DFT results

Task: estimate the r²SCAN+rVV10 result for the (211) facet of CsSH (I4/m).
Answer: surface energy 0.3 J/m²

Task: estimate the r2SCAN result for the (017) facet of Cu4La3Si4 (Immm).
Answer: surface energy 1.2 J/m²

Task: estimate the r2SCAN result for the (101) facet of BiCs10AsS8Cl4 (Imm2) (remark: may be polar).
Answer: surface energy 0.2 J/m²

Q: What does r2SCAN give for the (0001) surface of Fe3Al2Ge (P63/mmc)?
A: The surface energy is 1.8 J/m².